Simulation summary

When the reaction Si-H + NH3 → Si-NH2 + H2 of one molecule with one Si-H bond in amorphous silicon nitride with excess silicon and 13 at.% incorporated H (SiN:H, simulated as Si$_{52}$N$_{56}$H$_{16}$) (at one 1.48 Å bond picked as typical, with the attacked Si bonded to H at 1.48, N at 1.75, N at 1.77 and Si at 2.41 Å, and the leaving H to 1 Si, with the molecule beside it, before it reacts) is calculated with r2SCAN+rVV10 (remark: the glass is a bond-switching model; other bonds change too), the interatomic distance from the attacked Si center to the leaving-group H is 1.49 angstrom, the d(Si–N) between the attacked atom and the N from the molecule is 3.76 angstrom, the distance between the N of the molecule and the transferred H is 1.02 angstrom and the internuclear distance r between the leaving and transferred H atoms is 3.71 angstrom.